Calculated properties

When EuSn₂P₂ (R3̄m) is calculated with r²SCAN+rVV10, the plasma frequency is 1.27 eV, the rms Fermi velocity is 3.69 ×10⁵ m/s, the resistivity times mean free path is 123 ×10⁻¹⁶ Ω m², the lowest plasma frequency is 0.67 eV, the highest plasma frequency is 1.48 eV and the resistivity times mean free path along best axis is 92.9 ×10⁻¹⁶ Ω m².
We ran r²SCAN+rVV10 on P₂Se (P2₁/m) and found that its hole density of states mass is 0.51 m_e, its effective density of valence states at 300 K is 9e+18 per cm³ and its distance to the next valence band is 0.93 eV.
When ordered Cs₁.₅Rb₀.₅AuH₃ (P3̄m1) is calculated with r²SCAN+rVV10 shifted to the HSE06 gap, the onset of direct absorption at 1 per μm is 3.28 eV, the calculated onset above band gap is 0.46 eV, the onset of direct absorption at 10 per μm is 3.44 eV, the direct absorption at 589 nm is 0.00 per μm and the efficiency of an ideal solar cell 0.5 μm thick by direct absorption is 2.0 %.
We ran r2SCAN meta-GGA on CaCu₂AgAl₂ (Cmmm) and found that its mean Bader charge (Ca) is 1.38 e, its mean Bader charge (Cu) is -1.27 e, its mean Bader charge (Ag) is -0.93 e and its mean Bader charge (Al) is 1.04 e.